Computed values

compound & symmetry & case & theory & remark & result \\
\hline
monoclinic HfO$_2$ & P2$_1$/c, No. 14 & hafnium-site ruthenium, spin magnetic moments of 1 and 0 μB in charge states -1 and -2, respectively & DFT (r2SCAN) & such values missed their lab check & reorganization energy in charge state -1, from the optimized geometry of charge state -2 0.91 eV; Huang-Rhys parameter for charge state -1, from the relaxed geometry of charge state -2 23; effective vibrational energy ħΩ of the charge -1 state along the -1/-2 configuration coordinate 33 meV; reorganization energy in charge state -2, from the optimized geometry of charge state -1 0.84 eV; Huang-Rhys parameter for charge state -2, from the relaxed geometry of charge state -1 22; effective vibrational energy ħΩ of the charge -2 state along the -1/-2 configuration coordinate 30 meV \\
beta-Si$_3$N$_4$ & - & silicon-site boron, spin magnetic moments of 1 and 0 μB in charge states 0 and -1, respectively & DD-r2SCAN & such values missed their lab check & reorganization energy in charge state 0, from the optimized geometry of charge state -1 0.90 eV; Huang-Rhys parameter for charge state 0, from the relaxed geometry of charge state -1 13; effective vibrational energy ħΩ of the charge 0 state along the 0/-1 configuration coordinate 58 meV; reorganization energy in charge state -1, from the optimized geometry of charge state 0 1.12 eV; Huang-Rhys parameter for charge state -1, from the relaxed geometry of charge state 0 14; effective vibrational energy ħΩ of the charge -1 state along the 0/-1 configuration coordinate 72 meV \\
low quartz (SiO$_2$) & - & oxygen vacancy defect, μ$_{tot}$(q = +1) = 1 μB, μ$_{tot}$(q = 0) = 0 μB, q = 0 in a metastable atomic configuration & DD-r2SCAN & one charge is never the lowest (negative U); such values missed their lab check & reorganization energy in charge state +1, from the optimized geometry of charge state 0 1.61 eV; Huang-Rhys parameter for charge state +1, from the relaxed geometry of charge state 0 32; effective vibrational energy ħΩ of the charge +1 state along the +1/0 configuration coordinate 43 meV; reorganization energy in charge state 0, from the optimized geometry of charge state +1 1.59 eV; Huang-Rhys parameter for charge state 0, from the relaxed geometry of charge state +1 31; effective vibrational energy ħΩ of the charge 0 state along the +1/0 configuration coordinate 45 meV \\
Si & - & platinum substitutional adjacent to a tin substitutional, spin magnetic moments of 0 and 1 μB in charge states 0 and -1, respectively & DFT (r2SCAN) & the spin is unsure; such values missed their lab check & reorganization energy in charge state 0, from the optimized geometry of charge state -1 0.10 eV; Huang-Rhys parameter for charge state 0, from the relaxed geometry of charge state -1 5.6; effective vibrational energy ħΩ of the charge 0 state along the 0/-1 configuration coordinate 18 meV; reorganization energy in charge state -1, from the optimized geometry of charge state 0 0.09 eV; Huang-Rhys parameter for charge state -1, from the relaxed geometry of charge state 0 5.0; effective vibrational energy ħΩ of the charge -1 state along the 0/-1 configuration coordinate 18 meV \\